Calculated properties

cubic BN (F-43m) with Si on 1.56% of the B sites (1.3×10²¹ cm⁻³), periodic array of neutral dopants, at the undoped r2SCAN lattice, no spin-orbit coupling by TASK on r²SCAN geometries (remark: not checked against measurements) -> Fermi level above the conduction band edge (undoped host with as many electrons in jellium) 0.510 eV
BAs (F-43m) with Te on 3.12% of the As sites (1.1×10²¹ cm⁻³), periodic array of neutral dopants, at the undoped r2SCAN lattice, no spin-orbit coupling by TASK on r²SCAN geometries (remark: not checked against measurements) -> Fermi level above the conduction band edge (undoped host with as many electrons in jellium) 0.313 eV
Si-doped cubic BN (F-43m) with 3.12% of the B sites substituted (2.7×10²¹ cm⁻³), without spin-orbit coupling, periodic arrangement of neutral dopant atoms, undoped bulk r2SCAN cell dimensions by LAK on r²SCAN geometries (remark: not checked against measurements) -> Fermi level above the conduction band edge (undoped host with as many electrons in rigid bands) 0.721 eV, density of states at the Fermi level (undoped host with as many electrons in rigid bands) 6e+21 per eV per cm³
MgZnO₂ (Pmc2₁) with 6.25% Nb substitution for Mg (1.3×10²¹ cm⁻³), non-SOC calculation, ordered alloy host at its undoped r2SCAN lattice constants, periodic neutral impurity array by TASK on r²SCAN geometries (remark: not checked against measurements) -> Fermi level above the conduction band edge (undoped host with as many electrons in jellium) 1.032 eV
O-doped InN (P63mc, 6.25% of N sites substituted, 2.0×10²¹ cm⁻³), without spin-orbit coupling, periodic arrangement of neutral dopant atoms, undoped bulk r2SCAN cell dimensions by HSE06 on r²SCAN geometries (remark: not checked against measurements) -> Fermi level above the conduction band edge (undoped host with as many electrons in rigid bands) 2.099 eV, density of states at the Fermi level (undoped host with as many electrons in rigid bands) 2.7e+21 per eV per cm³
wurtzite CdSe (P63mc) with Al on 6.25% of the Cd sites (1.1×10²¹ cm⁻³), periodic array of neutral dopants, at the undoped r2SCAN+rVV10 lattice, no spin-orbit coupling by HSE06 on r²SCAN geometries (remark: not checked against measurements; the Fermi level is uncertain) -> Fermi level above the conduction band edge 1.558 eV
InGaZnO4 (R3m) with Sb on 25% of the Zn sites (3.1×10²¹ cm⁻³), crystal with Ga and Zn in separate layers, periodic array of neutral dopants, at the undoped r2SCAN lattice, site symmetry 1, no spin-orbit coupling by HSE06 on r²SCAN geometries (remark: not checked against measurements; the host is distorted throughout the cell; another form is close in energy, and other methods may prefer it; the Fermi level is uncertain) -> Fermi level above the conduction band edge 1.395 eV
2H-MoSe2 (P63/mmc) with Cl on 2.08% of the Se sites (6.7×10²⁰ cm⁻³), bulk layered crystal, periodic array of neutral dopants, at the undoped r2SCAN+rVV10 lattice, site symmetry 3m, no spin-orbit coupling by r²SCAN on r²SCAN+rVV10 geometries (remark: not checked against measurements; another form is close in energy, and other methods may prefer it; the sampled k-points may miss some valleys) -> Fermi level above the conduction band edge (undoped host with as many electrons in jellium) 0.133 eV
GaAlAs₂ (space group P-4m2) with 12.5% of the Ga atoms replaced by Si (1.4×10²¹ cm⁻³), non-SOC calculation, ordered alloy host at its undoped r2SCAN lattice constants, periodic neutral impurity array by TASK on r²SCAN geometries (remark: not checked against measurements; the sampled k-points may miss some valleys) -> Fermi level above the conduction band edge (undoped host with as many electrons in jellium) 0.587 eV
Bi-doped Si₃Ge (P-4m2, 1.56% of Ge sites substituted, 1.9×10²⁰ cm⁻³), non-SOC calculation, ordered alloy host at its undoped r2SCAN lattice constants, periodic neutral impurity array by LAK on r²SCAN geometries (remark: not checked against measurements) -> Fermi level above the conduction band edge (undoped host with as many electrons in rigid bands) 0.202 eV, density of states at the Fermi level (undoped host with as many electrons in rigid bands) 2.4e+21 per eV per cm³
Cl-substituted cubic ZnS (F-43m) ([Cl] = 4.0×10²⁰ cm⁻³, 1.56% of S sites), without spin-orbit coupling, periodic arrangement of neutral dopant atoms, undoped bulk r2SCAN cell dimensions by r²SCAN (remark: not checked against measurements) -> Fermi level above the conduction band edge (undoped host with as many electrons in jellium) 0.733 eV
InGaZnO₄:La (R3m, 11.1% substitution on the Zn site, [La] = 1.4×10²¹ cm⁻³), crystalline, separate Ga and Zn layers, periodic dopants (q = 0), undoped r2SCAN cell, w/o SOC by HSE06 on r²SCAN geometries (remark: not checked against measurements) -> Fermi level above the conduction band edge (undoped host with as many electrons in rigid bands) 1.329 eV, density of states at the Fermi level (undoped host with as many electrons in rigid bands) 2e+21 per eV per cm³
La-substituted cubic SrTiO₃ (Pm-3m) ([La] = 6.2×10²⁰ cm⁻³, 3.7% of Sr sites), without spin-orbit coupling, periodic arrangement of neutral dopant atoms, undoped bulk r2SCAN cell dimensions by r²SCAN (remark: not checked against measurements; forms that distort the whole host were lower) -> Fermi level above the conduction band edge (undoped host with as many electrons in jellium) 0.112 eV
GaSb:S (F-43m, [S] = 1.1×10²¹ cm⁻³, 6.25% of the Sb sublattice), periodically arranged neutral impurities, cell dimensions from r2SCAN+rVV10 for the undoped crystal, no spin-orbit interaction by HSE06 on r²SCAN geometries (remark: not checked against measurements) -> Fermi level above the conduction band edge (undoped host with as many electrons in rigid bands) 0.633 eV, density of states at the Fermi level (undoped host with as many electrons in rigid bands) 6.3e+21 per eV per cm³
MgZnO₂ (Pmc2₁) with 6.25% Ce substitution for Mg (1.3×10²¹ cm⁻³), non-SOC calculation, ordered alloy host at its undoped r2SCAN lattice constants, periodic neutral impurity array by r²SCAN (remark: not checked against measurements; dopant states pin the Fermi level, so the carrier count is an estimate) -> Fermi level above the conduction band edge 0.970 eV
γ-InSe (R3m) with Br on 3.12% of the Se sites (5.3×10²⁰ cm⁻³), bulk layered crystal, periodic array of neutral dopants, site beside 3 In (in its layer's upper half, along z), at the undoped r2SCAN+rVV10 lattice, site symmetry 3m, no spin-orbit coupling by r²SCAN on r²SCAN+rVV10 geometries (remark: not checked against measurements; another form is close in energy, and other methods may prefer it; the sampled k-points may miss some valleys) -> Fermi level above the conduction band edge (undoped host with as many electrons in jellium) 0.770 eV